At the r²SCAN with spin–orbit coupling level, tetragonal VCoRh2 [P4/mmm] shows a magnetic anisotropy energy density of -1.80 MJ/m³, an anisotropy energy E_ani of -0.29 meV per magnetic atom and a spin magnetization of 0.35 T.
At the r²SCAN+rVV10 level, monoclinic C9H12N2O5 [P2_1] shows a n(N 2p) per atom summed over filled states of 3.0 and a nitrogen 2p band centre (filled states only, valence band top at zero) of -7.07 eV.
According to r²SCAN+U+rVV10, triclinic V(C4O4)(OH)·3H2O [P-1] has a spontaneous magnetization of 0.12 T.
According to r²SCAN+U, orthorhombic CdGaCrO4 [Imma] has a principal EFG component Vzz at the Cd site of 0.70 ×10²¹ V/m², an electric field gradient asymmetry η at the cadmium nucleus of 0.78, a principal EFG component Vzz at the Ga site of -3.77 ×10²¹ V/m², an electric field gradient asymmetry η at the gallium nucleus of 0.02, an abs(CQ) for Ga of 15.6 MHz and a highest pure quadrupole resonance frequency of gallium of 7.80 MHz.
According to r²SCAN, hexagonal Nb5Si3B [P6_3/mcm] has a PDOS(EF) of niobium 4d orbitals per eV per atom of Nb of 0.70, a PDOS(EF) of silicon 3p orbitals per eV per atom of Si of 0.098 and a PDOS(EF) of boron 2p orbitals per eV per atom of B of 0.13.
At the r²SCAN shifted to the HSE06 gap level, rhombohedral Sr3DyRhO6 [R-3c] (remark: 4f levels left out) shows an E_onset (direct absorption, α = 1/μm) of 4.18 eV, a calculated absorption onset energy minus bandgap of 0.12 eV, an E_onset (direct absorption, α = 10/μm) of 4.40 eV, a linear absorption coefficient (direct transitions, 589 nm) of 0.00 per μm and a theoretical maximum power conversion efficiency of a 0.5 μm thick solar cell from direct absorption of 0.0 %.
At the r²SCAN+rVV10 shifted to the HSE06 gap level, triclinic C14H14IN3 [P-1] shows a long-wavelength limit of the optical refractive index n∞ of 1.93, an electronic dielectric constant of 3.74, an index of refraction at 589 nm of 2.08, a birefringence in the long-wavelength limit of 0.540, a birefringence (λ = 589 nm) of 0.729 and an E_onset (direct absorption, α = 1/μm) of 2.51 eV.
At the r²SCAN+rVV10 level, triclinic C16H28Cl2N4NiO8 [P-1] shows an atomic volume of 8.9 Å3/atom.
At the r²SCAN level, orthorhombic MgB2C2 [Pnnm] shows a Pugh ratio (K/G) of 1.16, a longitudinal acoustic velocity of 11.2 km s⁻¹, a transverse acoustic velocity of 7.10 km s⁻¹, a mean sound velocity vm of 7.81 km s⁻¹, a θD of 1109 K and a κph,min of 3.2 W/m-K.
At the r²SCAN level, tetragonal K2PbHgF6 [P4mm] shows a me* of 0.76 m_e.
According to r²SCAN+rVV10, triclinic C11H15BO3 [P-1] has a me* of 29.00 m_e.
According to r²SCAN, tetragonal Li2(BF4)F [I4_1/amd] has an incompressibility of 53 GPa.
According to r²SCAN+rVV10, trigonal RbTlClF [P3m1] has a heat of formation of -2.02 eV atom⁻¹.
According to r²SCAN, Pd7InGe2 [I4/mmm] has an incompressibility of 158 GPa.
At the r²SCAN level, Sc4SiAsTe2 [P2/m] shows an absorptive part of the interband relative permittivity at 3 eV of 10 and an absorptive part of the interband relative permittivity at 5 eV of 8.2.
According to r²SCAN, LaPtAuAl5 [Imm2] has a real part of the dielectric constant at a wavelength of 633 nm of 4.2 and an ε″(633 nm) of 28.
According to r²SCAN+rVV10, LaInS2 [P63/mmc] has a n(S 3p) per atom summed over filled states of 4.7 and a sulfur 3p band centre (filled states only, valence band top at zero) of -2.49 eV.
At the r²SCAN level, IrAuZn2 [Cmmm] shows an absorptive part of the interband relative permittivity at 3 eV of 13 and an absorptive part of the interband relative permittivity at 5 eV of 8.6.
At the r²SCAN level, trigonal Na14Mg2O9 [P-3] shows a me* of 0.39 m_e.
At the r²SCAN level, monoclinic TaV3Ga2 [C2/m] shows a calculated fundamental gap including spin–orbit effects of 0.00 eV.
At the r²SCAN level, orthorhombic NaMnPaS4 [Imma] shows an electron effective mass me* along the b direction of 3.6 m_e and a me* along a of 29 m_e.
At the HSE level, LiBaBiS3 [P21/m] shows a calculated smallest direct gap of 2.53 eV, a calculated fundamental gap including spin–orbit effects of 1.87 eV and a calculated direct band gap with SOC of 1.90 eV.
At the r²SCAN+U level, CaMg14TiO16 [Pmmm] shows a n(Ti 3d) per atom summed over filled states of 2.7, a titanium 3d band centre (filled states only, valence band top at zero) of -1.91 eV, a n(O 2p) per atom summed over filled states of 5.5 and an oxygen 2p band centre (filled states only, valence band top at zero) of -6.00 eV.
According to r²SCAN, hexagonal NdNiIn [P-62m] has a n(Nd 5d) per atom summed over filled states of 2.3, an EF-referenced center of mass of the occupied Nd 5d partial DOS of -2.02 eV, a n(Ni 3d) per atom summed over filled states of 8.9, an EF-referenced center of mass of the occupied Ni 3d partial DOS of -1.59 eV, a n(In 5s) per atom summed over filled states of 1.2 and an EF-referenced center of mass of the occupied In 5s partial DOS of -5.74 eV.
At the r²SCAN level, orthorhombic CaPd [Cmcm] shows a PDOS(EF) of calcium 3d orbitals per eV per atom of Ca of 0.22 and a PDOS(EF) of palladium 4d orbitals per eV per atom of Pd of 0.10.
At the r²SCAN level, tetragonal La2RhPdAs2O2 [P-4m2] shows a R at λ = 450 nm of 33 %, a R at λ = 550 nm of 34 %, a R at λ = 633 nm of 27 % and a R at λ = 650 nm of 26 %.
According to r²SCAN, TaV3C2As2 [P3m1] has a real part of the dielectric constant at a wavelength of 633 nm of -0.55 and an ε″(633 nm) of 21.
At the r²SCAN+rVV10 level, rhombohedral ordered K1.5Li1.5As [R-3m] shows an electron DOS mass mde of 0.22 m_e, an effective DOS Nc (T = 300 K) of 2.5e+18 cm^-3, an energy separation between the two lowest conduction bands of 0.91 eV, a mh of 3.2 m_e, a m*_DOS,h of 12 m_e and an effective density of states for holes at T = 300 K of 1e+21 cm^-3.
At the r²SCAN+U level, rhombohedral Mn2(PO4)3 [R-3] shows an atomic volume of 11.9 Å3/atom.
At the r²SCAN+rVV10 level, CdAl2Br8 [C2/m] shows a calculated smallest direct gap of 3.65 eV.
At the r²SCAN level, orthorhombic CaSc2Se4 [Cmcm] shows a n(Sc 3d) per atom summed over filled states of 1.6, a n(Se 4p) per atom summed over filled states of 4.9 and a selenium 4p band centre (filled states only, valence band top at zero) of -2.38 eV.
At the r²SCAN level, tetragonal HfZrAgAu [P4mm] shows a real part of the dielectric constant at a wavelength of 633 nm of 8.8 and an ε″(633 nm) of 21.